First-principles data

With GGA-PBEsol, we obtain for Ti4CN3 in Pmmm, #47 (12 GPa) a longest C–X distance (X = first-shell neighbor) of 2.101 angstrom and a ΔV/V_0 of -3.721 %.
Calculations on Zr2TiVC4 in Pmmm, #47 (uniaxial strain ∥ [100]: +1%) with GGA-PBE yield a longest C–X distance (X = first-shell neighbor) of 2.298 angstrom and an average strain perpendicular to the loading direction of -0.208 %.
With GGA-PBEsol, we obtain for CO2 in Ima2, #46 (ε_biax = -2% in the (010) plane) a longest C–X distance (X = first-shell neighbor) of 1.403 angstrom and an out-of-plane strain normal to (010) of 2.681 %.
With GGA-PBEsol, we obtain for Si7C3 in Imm2 a longest C–X distance (X = first-shell neighbor) of 1.982 angstrom.
Calculations on Si5C7 in Amm2, #38 (0.5 GPa) with rev-vdW-DF2 yield a longest C–X distance (X = first-shell neighbor) of 1.759 angstrom and a ΔV/V_0 of -1.873 %.
With GGA-PBE, we obtain for LiC in Immm, #71 (ε_biax = +1% in the (001) plane) a longest C–X distance (X = first-shell neighbor) of 1.259 angstrom and an out-of-plane strain normal to (001) of -0.311 %.
With GGA-PBE, we obtain for Sn2Si4C5Ge in Pm, #6 (uniaxial strain ∥ [100]: +0.5%) a longest C–X distance (X = first-shell neighbor) of 2.229 angstrom and an average strain perpendicular to the loading direction of -0.087 %.
With GGA-PBEsol, we obtain for W2C in Pbcn, #60 (uniaxial strain ∥ [001]: -1.6%) a longest C–X distance (X = first-shell neighbor) of 2.111 angstrom and an average strain perpendicular to the loading direction of 0.499 %.
Calculations on Si4CGe3 in Amm2, #38 with GGA-PBEsol yield a longest C–X distance (X = first-shell neighbor) of 2.119 angstrom.
With GGA-PBE, we obtain for Si3Ge2C3 in Cmm2 (-1.5% biaxial strain in the (001) plane) a longest C–X distance (X = first-shell neighbor) of 2.077 angstrom and an out-of-plane strain normal to (001) of 1.072 %.
Calculations on YRe2SiC in Cmcm, #63 with GGA-PBEsol yield a longest C–X distance (X = first-shell neighbor) of 1.931 angstrom.
Calculations on WVC2 in Pmm2, #25 (ε_biax = +3% in the (001) plane) with GGA-PBEsol yield a longest C–X distance (X = first-shell neighbor) of 2.200 angstrom and an out-of-plane strain normal to (001) of -2.152 %.
With GGA-PBEsol, we obtain for TaWTi6C8 in P2/m, #10 (uniaxial strain ∥ [010]: -0.75%) a longest C–X distance (X = first-shell neighbor) of 2.187 angstrom and an average strain perpendicular to the loading direction of 0.163 %.
With r²SCAN, we obtain for Sn2C3Si3 in Cm (+2.25% uniaxial strain along [001]) a longest C–X distance (X = first-shell neighbor) of 2.251 angstrom and an average strain perpendicular to the loading direction of -0.565 %.
With GGA-PBE, we obtain for Ge2COS in Cc, #9 (ε_biax = +1.5% in the (001) plane) a longest C–X distance (X = first-shell neighbor) of 1.894 angstrom and an out-of-plane strain normal to (001) of -0.301 %.
Calculations on Si6C5Ge in Cm (-0.8% uniaxial strain along [001]) with GGA-PBEsol yield a longest C–X distance (X = first-shell neighbor) of 1.990 angstrom and an average strain perpendicular to the loading direction of 0.192 %.
With GGA-PBEsol, we obtain for CHfSiO6 in P1 a longest C–X distance (X = first-shell neighbor) of 1.524 angstrom.
With GGA-PBE, we obtain for PbSi2C3 in Imm2, #44 (uniaxial strain ∥ [010]: +1.6%) a longest C–X distance (X = first-shell neighbor) of 1.947 angstrom and an average strain perpendicular to the loading direction of -0.286 %.
Calculations on Ti3CN2 in C2/m (-1% biaxial strain in the (001) plane) with GGA-PBEsol yield a longest C–X distance (X = first-shell neighbor) of 2.118 angstrom and an out-of-plane strain normal to (001) of 0.616 %.
With PBE+D3(BJ), we obtain for CuC2N2S2 in P-1, #2 a longest C–X distance (X = first-shell neighbor) of 1.182 angstrom.
Calculations on Ge3C2 in Cm, #8 (ε_biax = +0.75% in the (001) plane) with GGA-PBE yield a longest C–X distance (X = first-shell neighbor) of 2.321 angstrom and an out-of-plane strain normal to (001) of -0.590 %.
With GGA-PBE, we obtain for ordered Sn0.5Si2.5Ge2C in Cm, #8 (uniaxial strain ∥ [100]: +0.8%) a longest C–X distance (X = first-shell neighbor) of 2.262 angstrom and an average strain perpendicular to the loading direction of -0.209 %.
With GGA-PBEsol, we obtain for SnSi5C6 in Pm (+1.5% biaxial strain in the (001) plane) a longest C–X distance (X = first-shell neighbor) of 2.140 angstrom.
With GGA-PBEsol, we obtain for GeC3Si6 in Cm, #8 (ε_biax = +1% in the (001) plane) a longest C–X distance (X = first-shell neighbor) of 2.038 angstrom and an out-of-plane strain normal to (001) of -0.716 %.